First-principles data

zinc-blende SiGe (F-43m, no. 216), substitutional Ta on the Si site (TaSi), an ordered alloy, net spin 0 μB at charge +1 and 1 μB at charge 0, in a metastable form at charge +1 by r²SCAN (remark: one charge would lose its carrier to a band; such energies were too low in their lab check) -> E_em^vert (e⁻ capture, initial q = +1) 0.77 eV
In-Ga-Zn oxide (amorphous, 3:1:2 metal atomic ratio), O atom (bonded to 2 In and 1 Ga at 1.83 to 2.22 Å), defect-free, quenched sample 2 by LAK on r2SCAN geometries (remark: such values missed their lab check; a learned potential made the glass) -> ¹⁷O QCC (C_Q) 4.36 MHz
In substituting for Ga in free-standing monolayer GaS by HSE06 (remark: such sites, shapes and spins missed their lab check) -> net spin polarization N_↑ − N_↓ in the +2 charge state 0.0 μB, distance from In to the nearest S atom, charge state q = +2 2.37 angstrom, In Bader charge, charge state +2 1.30 e, net spin polarization N_↑ − N_↓ in the +1 charge state 1 μB, distance from In to the nearest S atom, charge state q = +1 2.45 angstrom, In Bader charge, charge state +1 1.00 e
excess oxygen atom in a-Ta₅₀C₂₅N₂₅, in one cell, at the most stable site, with nearby atoms Ta 2.11, Ta 2.13, Ta 2.14, Ta 2.38 Å away, without zero-point energy by RPBE on rescaled r2SCAN geometries (remark: not checked against measurements; a most stable site has a host atom moved to another place, and a lower one may have been missed; a learned potential made the glass) -> dissolution energy per atom from gaseous triplet O₂ at the most stable site -3.34 eV
gas-phase reaction NbO(NMe2)3 → Nb(O)H(NMe2)2 + MeN=CH2 by CCSD(T)//PBE0-D3(BJ) (remark: not checked against measurements) -> ΔrH(298 K) 179.3 kJ mol⁻¹
rutile cell of 8 TiO₂ formula units with substitution of 1 B for Ti and 1 F for O, lowest arrangement found, stress-free, space group P1, the ideal rutile cell's axes a ≤ b, single domain at 0 K and fixed strain by r2SCAN+rVV10 with PBEsol's Born charges and ε∞ (remark: this method missed its lab check; the cell is polar, so this may be a frozen ferroelectric's response; undoped rutile TiO2 comes out much too soft) -> lowest eigenvalue of ε(0) 59.2, second-largest principal static dielectric constant 68.5, maximum principal static relative permittivity 100
amorphous form of InGaZnO₄, O atom (bonded to 2 In and 1 Ga; 2.43 Å from the defect) at interstitial H (charge -1; as a hydroxyl; nearest metals Ga at 2.5 Å, In at 2.6 Å, Zn at 2.8 Å, Zn at 2.9 Å and In at 3.1 Å) by r²SCAN (remark: not checked against measurements; a learned potential made the glass; it may ionize in a larger cell; metals trap two of the electrons, and in HSE06 such forms are almost never as stable as charge +1; without the cell's charged background, about 0.2 eV higher per unit of positive charge; with the core hole its sign may differ) -> initial-state O 1s binding energy relative to the average for oxygen in the defect-free film -0.09 eV, change in the atom's initial-state O 1s binding energy on introducing the defect 0.04 eV
a single H adatom on bare rutile TiO2(110) by transition-state theory on r2SCAN+rVV10 (remark: this method missed its lab check on barriers; may depend on the cell and k-mesh; depends on the slab's thickness; the prefactor is assumed, and may be tenfold off) -> single-path hopping rate in the second most favorable direction at 25 °C 2e-27 s⁻¹, single-path hopping rate in the second most favorable direction at 100 °C 2.2e-19 s⁻¹, single-path hopping rate in the second most favorable direction at 250 °C 3.4e-10 s⁻¹, single-path hopping rate in the second most favorable direction at 400 °C 4.5e-05 s⁻¹
one Bi atom on free-standing monolayer 1H-MoS2 with Nb in place of one Mo by RPBE on r2SCAN+rVV10 geometries (remark: not checked against measurements; assumes that the spin changes freely) -> cross-layer diffusion barrier starting at the landing site 7.30 eV
HfO2/nitrided SiO2 on Si(001), Si atom (bonded to 1 O at 1.71 Å and 2 Si at 2.45 Å; 0.0 Å from the defect's centre; at the Si/SiO2 interface at the channel's lower face) at a Si dangling bond (backed by two Si and one O) (charge -1; at the Si/SiO2 interface at the channel's lower face) in a stack by HSE06 ΔSCF (remark: atoms' shifts narrowly missed their lab check; one small model of the interface; the frozen core made Si's shifts 12% too large in test molecules) -> Si 2p binding energy shift with respect to the same atom without the defect -1.63 eV
a free-standing (110) film of 6 cation layers cut from tetragonal (P42/nmc) HfO2, indexed on a 3.6 × 3.6 × 5.2 Å cell, with 1 HF taken up on each face per 26 Å² cell by one-shot HSE06 on r2SCAN+rVV10 orbitals and geometries (remark: not checked against measurements; it may have no barrier to the lower form; only metastable) -> surface energy per unit area (mean of both faces, relative to the crystal and free HF at 0 K) 0.51 J/m^2, E_form from bulk monoclinic P21/c and free molecular HF at 0 K 292.0 meV per cation
bixbyite indium oxide, substitutional Zr on the In site (ZrIn), on the 24d site with 6 O neighbours at a mean 2.19 Å by r2SCAN with HSE06 band edges (remark: a further charge may be stable; this method missed its lab check) -> maximum stable charge state, q_max 1 e, lowest value of q among the stable charge states 0.00 e
Pt_3/TiN(100) (clean surface), unreacted with the surface by r2SCAN+rVV10 (remark: this method missed its lab check) -> energy of the heaped or upright form less the flat-lying form 0.10 eV
the gas-phase reaction WBr5 → WBr4 + Br by PBE0-D3(BJ) (remark: spin-orbit coupling is treated only roughly) -> bond dissociation enthalpy (BDE) at 298 K 197.9 kJ mol⁻¹, reaction entropy at 298 K and 1 bar 134 J/(mol K)
loss of one Cl atom from adsorbed AlCl₂ to the surface, forming AlCl* and Cl*, on Al-terminated RuAl(100) by harmonic transition-state theory on r2SCAN+rVV10//rev-vdW-DF2 (remark: the same calculation in rev-vdW-DF2 missed its lab check on barriers) -> 200 °C forward rate constant, log10(k/s⁻¹) 5.2, 300 °C forward rate constant, log10(k/s⁻¹) 6.6, 400 °C forward rate constant, log10(k/s⁻¹) 7.5, log10(k_rev/s⁻¹) at 300 °C, per site at unit coverages 10.0
β-Si3N4(0001) with 6.0 NH2 and 6.0 NH per nm², band of the umbrella of CH3 bonded to Si (3 modes per cell) at the reacting site after the step N-H* + SiMe3Cl → N-SiMe3* + HCl, 1.5 nm² cell by rev-vdW-DF2 (remark: such values missed their lab check in r2SCAN+rVV10; the product may have lower forms) -> ω_harm (intensity-weighted mean) 1228 cm⁻¹
In_W point defect in suspended monolayer 2H-WS₂ by r2SCAN+rVV10 (remark: such values missed their lab check) -> (1+/0) thermodynamic transition level above the valence band edge 0.05 eV, donor ionization energy (1+/0) 1.93 eV, vacuum-referenced (+1/0) charge transition level -5.91 eV, acceptor ionization energy (0/1−) 1.18 eV, (0/1−) thermodynamic transition level below the conduction band edge 0.79 eV, vacuum-referenced (0/-1) charge transition level -4.77 eV
cuprite cuprous oxide, interstitial K atom (Kᵢ) by HSE06 (remark: the guest may have taken a host atom's site; this charge state isn't settled) -> shortest K–O separation, defect charge +1 2.40 angstrom
In-Ga-Zn oxide (amorphous, 4:2:3 metal atomic ratio), O atom (bonded to 3 In and 1 Zn; 3.10 Å from the defect) at an O vacancy holding one H (charge -1; as H on metal; the missing O was bonded to 1 In, 1 Ga and 2 Zn; nearest metals Zn at 1.6 Å, In at 2.0 Å, In at 2.2 Å, Zn at 2.3 Å and Ga at 3.0 Å) by HSE06 on r2SCAN geometries (remark: such values missed their lab check; a learned potential made the glass; it may ionize in a larger cell; metals trap two of the electrons, and in HSE06 such forms are almost never as stable as charge +1) -> ¹⁷O QCC (C_Q) 2.81 MHz
PH₂* → PH* + H* on the Si-terminated tetragonal MoSi₂(112) surface by rev-vdW-DF2 -> TS P···H distance (bond cleavage) 1.80 angstrom, magnitude of the TS imaginary frequency with the slab atoms held fixed 505 cm⁻¹, Bader charge on the adsorbate in the transition state (net) -0.69 e, E_ZPE(TS) − E_ZPE(IS) -0.08 eV
electron-induced breakup of a free Nb(NH₂) molecule into atomic niobium, the NH₂⁺ cation and 2 outgoing electrons by B2GP-PLYP-D3(BJ)//ωB97X-D3(BJ) (remark: not checked against measurements) -> reaction threshold energy from thermochemistry at 0 K 14.99 eV
XeF₂ on substrate-free graphene, coverage 0.77 per nm², intact by r2SCAN+rVV10 -> shortest non-bonded adsorbate Xe to surface C distance 3.62 angstrom, largest Xe-F bond length change upon adsorption 0.005 angstrom
gas-phase reaction GaMe2(OiPr) + NH3 → GaMe2(NH2) + iPrOH by transition-state theory on CCSD(T)//PBE0-D3(BJ) (remark: not checked against measurements; the saddle lies below the separated products; the reactants first form a complex; the barrier from the reactants' complex may be much higher) -> log10 of the reaction frequency per molecule (s⁻¹) in 100 Pa of co-reactant at 200 °C 3.4, log10 of the reaction frequency per molecule (s⁻¹) in 100 Pa of co-reactant at 300 °C 3.1, log10 of the reaction frequency per molecule (s⁻¹) in 100 Pa of co-reactant at 400 °C 3.0
amorphous In-Ga oxide (In:Ga = 1:1), In atom (bonded to 5 O and 1 H; to 6 O without the defect; 2.05 Å from the defect) at an O vacancy holding one H (charge +1; as H on metal; the missing O was bonded to 3 In and 1 Ga; nearest metals Ga at 1.8 Å, In at 2.3 Å, In at 2.4 Å, Ga at 3.2 Å and In at 3.3 Å) by HSE06 on r2SCAN geometries (remark: such values missed their lab check, which had only other elements; a learned potential made the glass) -> ¹¹⁵In NMR quadrupolar coupling parameter C_Q -178 MHz
single Cl atom adsorbed on Ru(0001) by r2SCAN+rVV10 (remark: this method missed its lab check on barriers; the program warned about an electronic state) -> surface migration energy by the hopping mechanism, easiest direction 0.211 eV
nickel disilicide (NiSi₂) (Fm-3m, no. 225), unsupported Ø 1.66 nm nanowire with [110] axial orientation, made, 63 atoms per repeat, as Ni21Si42, 300 K, current along the wire by RPBE on rescaled r2SCAN geometries (remark: not checked against measurements) -> ballistic conductance 15.4 G₀, ballistic conductance per unit cross-sectional area 0.537 ×10¹⁵ S/m², specific ballistic conductance (G/A) divided by its bulk value 0.901, conductivity relative to bulk at the same constant relaxation time 0.638
4H-SiC (P63mc), Ni on Si's site, 4H polytype, charge -1, spin 3/2, on the hexagonal site of Si, about C3v symmetry, nucleus: C with 4 Si at 1.87 to 1.90 Å, 4.76 Å from the atom with the most spin, mean of 6 alike by r2SCAN on HSE06 geometries (remark: in a test radical the isotropic part was over 25% off the all-electron value) -> A_iso(¹³C) 3.93 MHz, ¹³C anisotropic hyperfine parameter b (A∥ = a + 2b) 0.98 MHz
an extra In atom in amorphous sp²-bonded BN, charge +2, mean over cells' lowest sites by r²SCAN (remark: the glass is a bond-switching model; charge or spin leaves the guest in some cells) -> q_Bader(In) 1.04 e, total magnetisation 1 μB
substrate-free ZrO₂ film 5 cation layers thick, cut parallel to the (211) plane of the antipolar Pbca crystal, indexed on a 10.1 × 5.3 × 5.1 Å cell, in-plane lattice relaxed, with areas as cut, bare by r2SCAN+rVV10 (remark: not checked against measurements) -> interlayer spacing between cation layers 1 and 2 (numbered from the surface, averaged over both faces) 3.002 angstrom, interlayer spacing between cation layers 2 and 3 (numbered from the surface, averaged over both faces) 2.996 angstrom
In-Ga-Zn oxide (amorphous, 1:1:2 metal atomic ratio), O atom (bonded to 2 In and 2 Zn; 3.19 Å from the defect) at an O vacancy holding one H (charge +1; as H on metal; the missing O was bonded to 1 In, 1 Ga and 2 Zn; nearest metals In at 2.0 Å, Zn at 2.3 Å, Zn at 2.4 Å, Ga at 2.7 Å and Zn at 3.5 Å) by r²SCAN (remark: such values missed their lab check; a learned potential made the glass; includes a lasting rearrangement of the glass) -> ¹⁷O QCC (C_Q) -3.01 MHz, asymmetry parameter of the nuclear quadrupole interaction 0.59
non-crystalline In-Ga oxide of metal composition In:Ga = 2:1, O vacancy (charge +1; the missing O was bonded to 1 In and 2 Ga; nearest metals Ga at 2.1 Å, Ga at 2.5 Å, In at 2.6 Å, In at 3.3 Å and Ga at 3.3 Å) by LAK on r2SCAN geometries (remark: not checked against measurements; a learned potential made the glass; it may ionize in a larger cell; this form is never the stable one in HSE06) -> standard deviation σ of the entire In, Ga and H hyperfine pattern in ESR 105.6 mT, residual In, Ga and H hyperfine-induced ESR width without the dominant nucleus (SD of the full spectrum about its centre) 42.5 mT, participation ratio (PR) of the spin density as a fraction of a roughly 180-atom cell 0.037
reaction TeBr(NH₂)(g) + e⁻ → TeBr(g) + NH₂⁻(g) by PBE0-D3(BJ)//ωB97X-D3(BJ) (remark: not checked against measurements) -> reaction threshold energy from thermochemistry at 0 K 1.72 eV